Simulation summary

Calculations on LuTiO$_3$ (Cc) with r2SCAN+U yield an electron effective mass m* of 3.30 m_e.

Calculations on Y$_2$SnI$_2$ (R-3m) with r2SCAN+rVV10 yield an electron effective mass m* of 0.36 m_e.

With r2SCAN, we obtain for K$_2$CaCd$_2$O$_4$ (C2/m) an electron effective mass m* of 0.52 m_e.

With r2SCAN+rVV10, we obtain for Ba$_2$InO$_3$I (P4/nmm) an electron effective mass m* of 0.39 m_e.

With r2SCAN+rVV10, we obtain for Ba$_2$MgGa$_2$As$_4$ (C2/m) an electron effective mass m* of 0.33 m_e.

With r2SCAN, we obtain for AgPu(SO4)2 (C2/m) an electron effective mass m* of 15.00 m_e.

With r2SCAN+rVV10, we obtain for C$_{12}$H$_{12}$Cl$_2$N$_4$O$_4$Pd (Cc) an electron effective mass m* of 3.40 m_e.

With r2SCAN+rVV10, we obtain for C$_{15}$H$_{15}$FN$_2$O$_3$ (P-1) an electron effective mass m* of 6.90 m_e.